crystal; case; method; mean Fe–N_ring bond distance [angstrom]; mean bond length ⟨Fe–O_w⟩ [angstrom]; n_HB donated to outer-shell waters; number of H-bonds accepted by the solute from the outer waters
aqueous [Fe(C3H4N2)2(H2O)4]²⁺ ion; "octahedral, quintet, ligand bound by 2 ring N, protonated at ring N ×2; ligand, in any protonation state: imidazole"; B3LYP-D4/C-PCM with 12 explicit outer waters; 2.128; 2.218; 9; 2